crystal & system & theory & remark & log10(k/s⁻¹) from the adsorbed state at 25 °C \\
\hline
(2×1) Si(100) with H on every dimer atom, one each & etch step (*Si)2SiF2 + HF(g) + NH3(g) → (*Si)SiF3 + *SiH + NH3(g) (HF breaking the Si-Si back bond, with NH3 as the proton's relay; once the site has reacted with 1 HF), 1.18 nm² cell & transition-state theory on RPBE//r2SCAN+rVV10 & r2SCAN+rVV10 missed its lab check on barriers & -0.6 \\